| compound | symmetry | case | observed | method | remark | result |
|---|---|---|---|---|---|---|
| SnO2 | P3221 | - | SnO2 (tetragonal, P42/mnm): band gap 3.6 eV | DFT (LDA) | - | calculated band gap 1.61 eV |
| half-Heusler yttrium platinum bismuthide | - | +2% uniaxial strain parallel to [111] | - | RPBE | - | lowest optical phonon at the zone centre (negative if imaginary) 96.92 cm⁻¹ |
| Cs2AuAsCl6 | P4/mmm, #123 | - | - | PET-MAD-S 1.6 (machine-learned potential) | - | elastic constant C44 8.70 GPa |
| Co4HfZrSi4 | C2/m, #12 | - | - | PET-OMat-S (machine-learned potential) | without LO-TO splitting | top optical phonon 498 cm⁻¹ |
| HfTi2Mo3N6 | P3m1 | -0.8% biaxial strain in the (0001) plane | - | PET-OMAD-S (machine-learned potential) | - | energy relative to the unstrained cell 1.987 meV/atom; mean in-plane stress, positive in tension -4.070 GPa |
| Y2ScInN4 | R3m, #160 | biaxially strained by -2.4% in the (11-20) plane | - | DFT-PBEsol | - | lattice constant a 3.305 Å; lattice constant c 31.46 Å; density 6.463 g/cm³; mean distance to the nearest neighbour 2.280 Å; shortest distance from N to its first shell of neighbours 2.217 Å; longest distance from N to its first shell of neighbours 2.402 Å |
| MoSn3S8 | Pm | - | - | DFT-r2SCAN | - | calculated band gap 0.00 eV |
| KLaH2 | P-3m1, #164 | - | - | DFT-PBE | doubtful | density of states within about 0.2 eV of the Fermi level 0.323 states/eV per atom |
| trigonal lithium hexafluorozirconate | - | biaxially strained by -0.5% in the (0001) plane | - | DFT (LDA) | doubtful | mean electron mass 4.31 electron masses |
| BaSrTi2O6 | P4/mmm | +0.5% uniaxial strain along [001] | - | DFT-PBE | - | energy relative to the unstrained cell 0.233 meV/atom; uniaxial stress, positive in tension 1.194 GPa |
| L12 YPt3 | - | - | - | DFT-PBEsol | - | lowest optical phonon at the zone centre (negative if imaginary) 124.0 cm⁻¹ |
| RuCoPd2Si8 | P2/m | - | - | PET-OMat-S (machine-learned potential) | doubtful: it relaxed to a cell whose proportions differ from the given one's by over 8% | shear modulus (Hill average) 38.25 GPa; Young's modulus (Hill average) 105.1 GPa |